Simulation summary

crystal & system & functional & remark & vertical level above valence band of 4H-SiC (charge -2 to -3) [eV] & relaxation energy after the vertical transition (charge -2 to -3) [eV] & vertical level above valence band of 4H-SiC (charge -3 to -2) [eV] & relaxation energy after the vertical transition (charge -3 to -2) [eV] & mass-weighted displacement ΔQ between the charge states (-2/-3) [amu^½ Å] \\
\hline
V_Si near the interface of SiO$_{2}$ on the 4H polytype of SiC, (1$\bar{1}$00) face & 2.8 Å into the 4H-SiC from interface 1, at a site bonded to 4 C & DFT-HSE06 & one site in one model; this method missed its lab check & 3.26 & 0.37 & 2.55 & 0.34 & 0.9 \\